{"compound": "AlY3Te", "space_group": "C2/m, No. 12", "method": "r2SCAN+rVV10", "electrons per atom (filled shells, Y 4d)": 2.1, "band centre from the Fermi level (filled shells, Y 4d) [eV]": -1.64, "electrons per atom (filled shells, Al 3p)": 2.6, "band centre from the Fermi level (filled shells, Al 3p) [eV]": -1.59, "electrons per atom (filled shells, Te 5s)": 1.6, "band centre from the Fermi level (filled shells, Te 5s) [eV]": -12.33}
{"compound": "RuMnLaSrO6", "space_group": "Pc, No. 7", "method": "r2SCAN+U", "electrons per atom (filled shells, La 5d)": 1.2, "band centre from the valence band top (filled shells, La 5d) [eV]": -4.26, "electrons per atom (filled shells, La 4f)": 0.2, "band centre from the valence band top (filled shells, La 4f) [eV]": -3.26, "electrons per atom (filled shells, Mn 3d)": 5.1, "band centre from the valence band top (filled shells, Mn 3d) [eV]": -3.13}
{"compound": "RuP2O7", "space_group": "P-1", "method": "r²SCAN", "electrons per atom (filled shells, Ru 4d)": 5.8, "band centre from the valence band top (filled shells, Ru 4d) [eV]": -3.62, "electrons per atom (filled shells, P 3p)": 1.1, "band centre from the valence band top (filled shells, P 3p) [eV]": -6.95, "electrons per atom (filled shells, O 2p)": 4.9, "band centre from the valence band top (filled shells, O 2p) [eV]": -4.61}
{"compound": "Y2Pd4AlSn", "space_group": "P-3m1", "method": "r²SCAN", "electrons per atom (filled shells, Y 4d)": 1.9, "band centre from the Fermi level (filled shells, Y 4d) [eV]": -2.53, "electrons per atom (filled shells, Pd 4d)": 9.3, "band centre from the Fermi level (filled shells, Pd 4d) [eV]": -3.38, "electrons per atom (filled shells, Al 3p)": 2.2, "band centre from the Fermi level (filled shells, Al 3p) [eV]": -2.80}
{"compound": "Pd6CrTe2", "space_group": "I4mm, No. 107", "method": "r²SCAN", "electrons per atom (filled shells, Cr 3d)": 4.8, "band centre from the Fermi level (filled shells, Cr 3d) [eV]": -1.69, "electrons per atom (filled shells, Pd 4d)": 9.3, "band centre from the Fermi level (filled shells, Pd 4d) [eV]": -2.93, "electrons per atom (filled shells, Te 5s)": 1.8, "band centre from the Fermi level (filled shells, Te 5s) [eV]": -12.14}
{"compound": "AgC3O5N5", "space_group": "P21/c, No. 14", "method": "r²SCAN", "electrons per atom (filled shells, Ag 4d)": 9.9, "band centre from the valence band top (filled shells, Ag 4d) [eV]": -1.31, "electrons per atom (filled shells, C 2p)": 2.2, "band centre from the valence band top (filled shells, C 2p) [eV]": -5.85, "electrons per atom (filled shells, O 2p)": 4.2, "band centre from the valence band top (filled shells, O 2p) [eV]": -4.12}
{"compound": "GaCo2LaN", "space_group": "Cmcm, No. 63", "method": "r²SCAN", "electrons per atom (filled shells, Ga 4s)": 1.2, "band centre from the Fermi level (filled shells, Ga 4s) [eV]": -6.99, "electrons per atom (filled shells, Ga 4p)": 2.4, "band centre from the Fermi level (filled shells, Ga 4p) [eV]": -2.73, "electrons per atom (filled shells, N 2p)": 4.0, "band centre from the Fermi level (filled shells, N 2p) [eV]": -4.49}
{"compound": "ZnIrHfSc", "space_group": "F-43m, No. 216", "method": "r²SCAN", "electrons per atom (filled shells, Zn 3d)": 9.9, "band centre from the Fermi level (filled shells, Zn 3d) [eV]": -7.68}